Q: What does PBEsol on HSE06 geometries give for the Mn_{La} defect in hexagonal La2O3 (charge +2, spin 1, about C3v symmetry, nucleus: O with 1 Mn at 1.68 Å and 3 La at 2.72 to 2.85 Å, 1.68 Å from the atom with the most spin, mean of 3 alike)?
A: The isotropic ¹⁷O hyperfine coupling a is -1.56 MHz, the axial ¹⁷O hyperfine coupling b (A∥ = a + 2b) is -8.79 MHz, the quadrupole coupling eQVzz/h of ¹⁷O is -3.38 MHz and the net spin on the atom (in its Voronoi cell) is 0.084 electrons.

Q: What does HSE06 on r2SCAN geometries give for an O atom (bonded to 3 Ga; 2.73 Å from the defect) at an O vacancy (charge +2; the missing O was bonded to 3 Ga; nearest metals Ga at 2.2 Å, Ga at 2.3 Å, Ga at 2.3 Å, Ga at 3.4 Å and In at 3.4 Å) in amorphous In-Ga-O with In:Ga = 1:5 (remark: such values missed their lab check; a learned potential made the glass)?
A: The quadrupole coupling C_Q of ¹⁷O is 5.84 MHz.

Q: What does HISS give for the Fe_{Zn} defect in ZnO (spin-polarized, total moment 5 μB at charge state +1 and 4 μB at charge state 0) (remark: such values missed their lab check)?
A: The vertical photoionization energy (electron release from charge 0) is 1.88 eV and the vertical emission energy if radiative (hole capture at charge 0) is 1.58 eV.

Q: What does DD-PBE0 on HSE06 geometries give for F on N's site next to Fe on Ga's site in wurtzite GaN (space group P63mc) (charge +1, spin 2, about Cs symmetry, nucleus: Ga with 4 N at 1.91 to 1.96 Å, 3.22 Å from the atom with the most spin, mean of 2 alike)?
A: The quadrupole coupling eQVzz/h of ⁶⁹Ga is 7.93 MHz and the net spin on the atom (in its Voronoi cell) is 0.011 electrons.

Q: What does RPBE on r2SCAN geometries give for Pd diffusion by exchange with a vacancy in tetragonal Ti2CN (space group I4_1/amd, No. 141) (ordered compound, not a random alloy, X_Ti–V_Ti pair (X = migrating atom)) (remark: the same calculation in r2SCAN missed its lab check; diffusion in real samples may be far faster)?
A: The activation energy of diffusion with equilibrium vacancies (against bulk Ti) is 8.43 eV.

Q: What does rev-vdW-DF2 give for chlorine transfer from SiCl3I* to the Sc/Si-terminated ScSi(010) surface (c < a < b axis convention) to give SiCl2I* and Cl* (remark: this method missed its lab check; it probably has a faster way to split; only an estimate, as no saddle converged; a reactant or product has no intact minimum)?
A: The energy of the transition state relative to the gas-phase reactant is -0.35 eV.

Q: What does RPBE-D3(0) on r2SCAN+rVV10 geometries give for a lone N2 molecule on free-standing graphene with a one-ring nanopore of six missing atoms (at the maximum of the minimum-energy path through the sheet) (remark: a lower path may be missing; the gas bonds to the opening on its way, and may stay there; the molecule can also react with the sheet)?
A: The size of the largest atomic moment that opposes the main one (in its PAW sphere) is 0.54 μB and the size of the largest atomic moment (in its PAW sphere) is 0.54 μB.

Task: estimate the r2SCAN + T-matrix and Boltzmann transport result for the Nb_{Ga} defect in beta-Ga2O3 (space group C2/m, No. 12) (on the octahedral Ga site, q = +1, 1 unpaired e⁻, free-carrier scattering neglected, Nd = 1×10²⁰ cm⁻³, averaged over directions) (remark: this method missed its lab check on dopants that give free carriers; the defect's scattering is probably a little low; leaves out scattering by the defect's spin or reorientation).
Answer: lattice thermal conductivity at 300 K (with only the defect's force-constant change) 17.3 W/(m K)

Q: What does rev-vdW-DF2//r2SCAN+rVV10 give for the reaction Co(CO)3(NO) → Co(CO)2(NO)* + CO (neutral ligand's displacement) on OH-terminated α-cristobalite SiO2(101), 4.9 single SiOH/nm² (1.63 nm² surface cell) (remark: not checked against measurements)?
A: The activation barrier (from the adsorbed state) is 1.34 eV, the transition-state energy (relative to the separated reactants) is 0.95 eV, the reverse barrier (from the adsorbed products) is 0.18 eV and the overall barrier (largest rise from any state to a later one, desorption included) is 1.34 eV.

Q: What does r2SCAN give for Pmc21 MgZnO2 doped with 1.3×10^21 cm^-3 Cl on O sites (3.12% substitution) (ordered alloy, periodic array of neutral dopants, site beside 2 Mg and 2 Zn, at the undoped r2SCAN lattice, site symmetry m, no spin-orbit coupling) (remark: not checked against measurements; another form is close in energy, and other methods may prefer it)?
A: The Fermi level above the conduction band edge (undoped host with as many electrons in rigid bands) is 1.096 eV and the density of states at the Fermi level (undoped host with as many electrons in rigid bands) is 2.3e+21 per eV per cm³.

Task: estimate the r2SCAN result for a freestanding 1.1 nm (100) film of tetragonal CuAl2 (space group I4/mcm, No. 140) (11 atomic layers, Al termination on both faces, as-cut d12 = 1.09 Å to the subsurface Al layer, ordered O overlayer on the top face, coverage 3.5 atoms nm⁻², T = 300 K, I ∥ [001]) (remark: not checked against measurements; partly reconstructed from the ideal cut).
Answer: ballistic conductance per width 6.87 G₀/nm, ballistic conductance per cross-sectional area 0.484 ×10¹⁵ S/m², ratio to the bulk's ballistic conductance per area 0.434, ratio to the bulk's conductivity (at the same constant relaxation time) 0.263 and ratio to the clean film's ballistic conductance (along the same crystal direction) 0.516

Task: estimate the r2SCAN on HSE06 geometries result for C on N's site next to N on O's site in Si2N2O (space group Cmc21) (charge +1, spin 1/2, about C1 symmetry, nucleus: Si with 1 O at 1.64 Å, 2 N at 1.70 to 1.71 Å and 1 C at 2.02 Å, 3.15 Å from the atom with the most spin).
Answer: net spin on the atom (in its Voronoi cell) 0.053 electrons

Q: What does r2SCAN+rVV10 give for polar Pca2₁ Hf0.5Zr0.5O2 containing Sr on 3.12% of cation sites together with compensating O-site vacancies on 1.56% of O sites (film orientation (111), biaxial strain +3%, one Zr16Hf15SrO63 SQS, switching path: uniform, polar ↔ spacer layer swap)?
A: The volume per cation site (at the transition state) is 36.20 Å³ and the calculated band gap (at the transition state) is 4.19 eV.

Q: What does rev-vdW-DF2 give for CH3O on the (110) surface of molybdenum precovered with 5.3 iodine atoms per nm² (surface cell area 1.12 nm²) (remark: this method missed its lab check on clean surfaces; the layer rearranges into a higher form than its reference, and a lower one may exist)?
A: The formation energy (against CH4(g), H2O(g) and H2(g)) is -0.08 eV and the change in adsorption energy from the clean surface (positive if weaker) is 0.45 eV.

Task: estimate the rev-vdW-DF2 result for the reaction Ir(cyclo[CH2CH2CHCHCH2CHCHCH])* → Ir* + cyclo[CH2CH2CHCHCH2CHCHCH]* on Ir(100) (remark: DFT didn't follow the whole path).
Answer: Ir-C distance in the transition state (breaking bond) 2.09 Å, magnitude of the transition state's imaginary frequency (rigid slab) 55 cm-1, net Bader charge on the adsorbate in the transition state -0.01 e and zero-point correction to the forward barrier -0.10 eV

Task: estimate the r2SCAN result for La on Al's site next to Mg on Al's site in α-Al2O3 (space group R-3c) (charge -1).
Answer: Bader charge of Al (one atom 4.1 Å from the defect's centre) 2.51 e